DFT (PBE) run on ordered Ge0.5Si0.5O2 (C2, no. 5), +0.75% uniaxial strain along [100] (remark: doubtful) finished: orientationally averaged effective hole mass (harmonic average) = 4.409 mₑ
DFT (PBE) run on Y2ScInN4 (P2/m) finished: orientationally averaged effective hole mass (harmonic average) = 0.412 mₑ